First-principles data

r2SCAN run on zircon (ZrSiO₄), phosphorus–yttrium complex (P_Si–Y_Zr), charge 0, atom: Y with 8 O at 2.22 to 2.44 Å, part of the defect finished: ground-state Bader charge of Y = 2.30 e
r2SCAN run on an extra Y atom in amorphous TaB2, relaxed from the largest voids, mean over sites (remark: a learned potential made the glass) finished: Bader charge of Y at the saddle point of the lowest-barrier hop = 1.49 e, Bader atomic volume of Y at the saddle point of the lowest-barrier jump = 13.2 Å³, magnetic moment of Y at the easiest hop's saddle = 0 μ_B, first-neighbor distance of Y at the saddle of the hop with the lowest activation energy = 2.33 Å
r2SCAN run on cubic yttria, silicon–hydrogen complex (Si_Y–Hᵢ), defect charge +2, Y site with CN = 6, host d(Y–O) = 2.25–2.33 Å finished: Bader charge on a single Y atom at 4.7 Å from the defect centre = 2.20 e, Bader charge on a single Y atom at 4.8 Å from the defect centre = 2.19 e
r2SCAN run on rhodium aluminide [Pm3̄m], yttrium-for-aluminum substitution (Y_Al) finished: Bader charge on Y = 1.55 e, local magnetic moment on Y = 0 μ_B, trace of the relaxation volume tensor = 13.1 Å³, shortest Y-Rh interatomic distance = 2.69 Å, shortest Y-Al interatomic distance = 3.03 Å
r2SCAN run on monoclinic zirconium dioxide, tantalum–yttrium complex (Ta_Zr–Y_Zr), charge 0, atom: Y with 7 O at 2.16 to 2.33 Å, part of the defect finished: ground-state Bader charge of Y = 2.23 e
r2SCAN run on Y on W's site in amorphous WSi2, mean over sites (remark: a learned potential made the glass) finished: Bader charge on the Y atom = 1.51 e, QTAIM atomic volume of Y = 13.5 Å³, magnetic moment of Y = 0 μ_B, minimum interatomic distance to Y = 2.71 Å
r2SCAN run on Ru2Al3 [I4/mmm], Y on Ru's site finished: Bader charge on Y = 1.24 e, local magnetic moment on Y = 0 μ_B, trace of the relaxation volume tensor = 16.0 Å³, shortest Y-Ru interatomic distance = 2.72 Å, shortest Y-Al interatomic distance = 2.79 Å
r2SCAN run on an extra Y atom in amorphous sp²-bonded BN, charge +3, mean over cells' lowest sites (remark: the glass is a bond-switching model) finished: Bader charge on the Y atom = 2.13 e, total spin magnetic moment = 0.0 μ_B
r2SCAN run on Y atom dissolved interstitially in amorphous TiSi, seeded in the largest open-volume sites and relaxed, site-averaged (remark: a learned potential made the glass) finished: Bader charge of Y at the saddle point of the lowest-barrier hop = 1.37 e, Bader atomic volume of Y at the saddle point of the lowest-barrier jump = 15.2 Å³, magnetic moment of Y at the easiest hop's saddle = 0 μ_B, first-neighbor distance of Y at the saddle of the hop with the lowest activation energy = 2.66 Å